DFT results

r2SCAN meta-GGA predicts that the (110) surface of B2 ScPt [Pm-3m] (11.5 Å film) has a density of states within about 0.2 eV of the Fermi energy of 0.542 states/eV per atom.
EV93 gives a (010)-oriented surface of Pt2MgSi2 [C2/m, no. 12] (6.8 Å slab) a density of states within about 0.2 eV of the Fermi energy of 0.458 states/eV per atom.
DFT (PBEsol) gives a (010)-oriented surface of Mo2AsS2 [P2_1/m, no. 11] (4.7 Å slab) a density of states within about 0.2 eV of the Fermi energy of 0.587 states/eV per atom.
r2SCAN-L gives Ga5AgMg4 [P4/mmm, no. 123] (remark: doubtful) a density of states within about 0.2 eV of the Fermi energy of 0.313 states/eV per atom.
DFT (PBEsol) predicts that a (0001) slab of Ga2Mn2Si (thickness ≈ 10 Å, indices referred to the ordered cell) has a density of states within about 0.2 eV of the Fermi energy of 0.567 states/eV per atom, a near-E_F spin polarization of 7.39 % and a maximum local spin moment of 2.790 Bohr magnetons.
HSE06 hybrid DFT gives B1 UAs a density of states within about 0.2 eV of the Fermi energy of 0.834 states/eV per atom, a near-E_F spin polarization of 71.32 % and a maximum local spin moment of 2.341 Bohr magnetons. In the lab, it shows an ordered moment of 1.93 μB (rock-salt, for U, neutron scattering).
DFT (PBEsol) predicts that a (11-20)-oriented surface of Cu2LaP2 [P-3m1, no. 164] (7.9 Å slab) has a density of states within about 0.2 eV of the Fermi energy of 0.527 states/eV per atom.
DFT (PBEsol) gives a (101)-oriented surface of ZnSr4 [I4/m, no. 87] (7.5 Å slab) a density of states within about 0.2 eV of the Fermi energy of 1.252 states/eV per atom.
HSE06 hybrid DFT predicts that a (100)-oriented surface of Ca4Sr3Ba2 [C2/m, no. 12] (8.3 Å slab) has a density of states within about 0.2 eV of the Fermi energy of 1.165 states/eV per atom.
HSE12 gives the (110) surface of MnCo4 [I4/m] (11.6 Å film) a density of states within about 0.2 eV of the Fermi energy of 0.156 states/eV per atom, a near-E_F spin polarization of 36.22 % and a maximum local spin moment of 4.035 Bohr magnetons.
HSE06 hybrid DFT gives a (110)-oriented surface of Ni4Pt4Fe [I4/mmm, no. 139] (11.1 Å slab) (remark: doubtful: the cells may be in different spin or electronic states, so their differences needn't come from the stated change) a density of states within about 0.2 eV of the Fermi energy of 0.298 states/eV per atom, a near-E_F spin polarization of -21.28 % and a maximum local spin moment of 3.627 Bohr magnetons.
r2SCAN meta-GGA predicts that a (110) film of Sr2MgZn (about 8 Å thick, with Ga for the outermost Mg) (remark: doubtful) has a density of states within about 0.2 eV of the Fermi energy of 0.914 states/eV per atom.
DFT (PBEsol) gives a (110)-oriented surface of Cu2Hf [I4/mmm, no. 139] (11.5 Å slab) a density of states within about 0.2 eV of the Fermi energy of 0.472 states/eV per atom.
OFR2 gives Ag2Cu5 [I4/mmm] a density of states within about 0.2 eV of the Fermi energy of 0.296 states/eV per atom.
TM predicts that a (100) slab of SnLa2Se5 (thickness ≈ 12 Å, indices referred to the ordered cell, S substituted for the outermost Se) has a density of states within about 0.2 eV of the Fermi energy of 0.127 states/eV per atom.
r2SCAN+SOC gives WNb2Si2 [P4/mbm, no. 127] a density of states within about 0.2 eV of the Fermi energy of 0.519 states/eV per atom.